Calculated properties

formula & system & theory & mean length of its Si–O bonds with the surface prior to the kick [Å] & intragroup Si-F bond length before the kick [Å] & net Bader (AIM) charge on the group in the pre-recoil state [e] & atoms-in-molecules (AIM) charge on the kicked Si before the impulse [e] & mean Bader charge on the bonded O neighbors before the kick [e] \\
\hline
α-cristobalite SiO2(101) with 4.9 F per nm² & recoil ejection of SiF from the surface, kick 50° from the outward normal at a random open azimuth to the group SiF as a whole, which has 3 Si-O bonds to the surface and whose Si lies 1.45 Å below the highest atom, 1.63 nm² cell at 0 K & DFT-r2SCAN & 1.61 & 1.57 & 2.41 & 3.24 & -1.62 \\